Ca₂Rh₂InSn₃ (Cm) by r²SCAN -> electron occupation of the 4d subshell per rhodium atom 8.6, EF-referenced center of mass of the occupied Rh 4d partial DOS -2.34 eV, electron occupation of the 5s subshell per indium atom 1.3, EF-referenced center of mass of the occupied In 5s partial DOS -5.75 eV, electron occupation of the 5p subshell per indium atom 2.3, EF-referenced center of mass of the occupied In 5p partial DOS -2.80 eV
Ba₂Mg₂As₂O (P6₃/mmc) by r2SCAN+rVV10 -> electron occupation of the 2p subshell per oxygen atom 5.4, VBM-referenced center of mass of the occupied O 2p partial DOS -2.95 eV
Sr₂Cu₃AuAs₄ (P4̄m2) by r²SCAN -> electron occupation of the 4p subshell per arsenic atom 4.2, EF-referenced center of mass of the occupied As 4p partial DOS -3.39 eV
Lu₄CoB₁₃ (P4/mnc) by r²SCAN -> electron occupation of the 2p subshell per boron atom 2.4, EF-referenced center of mass of the occupied B 2p partial DOS -4.60 eV